crystal & space group & case & measured & functional & result \\
\hline
Hf2Ge & I4/mcm & +3% biaxial strain in the (100) plane, other dimensions held & - & PET-MAD-S 1.6 (machine-learned potential) & strain energy 29.50 meV/atom; mean in-plane normal stress in the tension-positive convention 7.822 GPa \\
HfWTi3C5 (hafnium tungsten titanium carbide) & R3m & uniaxial strain ∥ [0001]: +3%, transverse dimensions constant & - & GGA-PBEsol & D(E) averaged from about 0.2 eV below to about 0.2 eV above EF 0.215 states/eV per atom; strain energy 14.67 meV/atom; uniaxial stress (tension positive) 15.05 GPa \\
intermetallic Zn3Bi2 & Pn-3m & at p = 6 GPa & - & GGA-PBEsol & unit cell dimension a 6.220 Å; volumetric mass density 8.477 g cm⁻³; average nearest-neighbor distance 2.693 Å; minimum distance from Zn to its nearest neighbors 2.693 Å; distance from zinc to the furthest atom in its first coordination sphere 2.693 Å; relative change in volume ΔV/V0 -9.991 % \\
AsNi2SbO6 & R3m & same cell size and shape as AsMn2SbO6 & - & GGA-PBE & magnetic moment per atom 0.20 μB/atom \\
Hf3Co3GeSi2 & P-6 & same cell size and shape as Ti3Co3GeSi2 & - & GGA-PBEsol & D(E) averaged from about 0.2 eV below to about 0.2 eV above EF 0.599 states/eV per atom \\
InAl3As3Sb & Ima2 & - & - & LAK & computed direct gap Eg,dir 1.209 eV \\
In4P3As & R3m & biaxial ε∥ = -2%, (0001) plane & - & PET-OMAD-S (machine-learned potential) & average volume per atom 25.4 Å^3/atom \\
Ti3C2Sn & P63/mmc & same cell size and shape as Ti3C2Ge & - & r²SCAN & computed VBM–CBM gap 0.00 eV \\
anatase TiO2 & I41/amd & - & smallest direct gap = 3.5 eV (anatase) & PBEsol0 & computed direct gap Eg,dir 4.661 eV \\
Al5NP3As & Cm & - & - & PET-OMat-S (machine-learned potential) & formation enthalpy -0.62 eV atom⁻¹ \\
Ta & Im-3m & - & bulk modulus = 200 GPa (298 K, isothermal) & r²SCAN+rVV10 & bulk modulus B0 206 GPa \\
intermetallic CuBi & P63/mmc & - & - & GGA-PBE & average volume per atom 22.0 Å^3/atom \\